Computed values

compound  space group  theory  electron-phonon coupling constant
AsTe2Ti2  #166  linear response in PBEsol  0.31